Calculated properties

Ru self-diffusion along the Σ7 (21-30)[0001] symmetric tilt grain boundary in hcp Ru
functional: RPBE
remark: the same calculation in r2SCAN missed its lab check; may depend on the cell's width
Em of the Ru self-interstitial along [4-510]: 2.64 eV

Ru self-diffusion along the coincidence interface of Ru(0001) with two sheets of graphene, 13:16 interface supercell, layers twisted by 13.9°, graphene lattice strained -1% and -1%
functional: RPBE+D4
remark: the same calculation in r2SCAN missed its lab check; an idealized interface; its dispersion energy is unsure
Em of the Ru self-interstitial along [2-1-10]: 0.68 eV
Em of the Ru self-interstitial along [01-10]: 0.68 eV